{"formula": "gas-phase dissociation Ti(OtBu)2⁻ → Ti(OtBu)⁻ + OtBu", "xc": "ωB97M-V//ωB97X-D3(BJ)", "remark": "not checked against measurements", "energy change on dissociation at 0 K [eV]": 4.89}